Simulation summary

crystal & space group & case & method & result \\
\hline
TiGe & P63mc & on the lattice of SnGe & GGA-PBE & mean distance to the nearest neighbour 2.673 Å; mean distance from the Ti site to its 4 nearest neighbours 2.690 Å \\
orthorhombic CsCaI$_2$Br & Pmmm, No. 47 & +2% biaxial strain in the (001) plane, other dimensions held & GGA-PBEsol & mean distance to the nearest neighbour 3.215 Å; shortest distance from Br to its first shell of neighbours 2.829 Å; longest distance from Br to its first shell of neighbours 2.829 Å \\